First-principles data

* Ni50Ta15B35 metallic glass: DFT (r2SCAN) (remark: a learned potential made the glass) density 10.06 g/cm³, mean coordination 11.5, mean bond length 2.388 Å, formation energy -0.229 eV/atom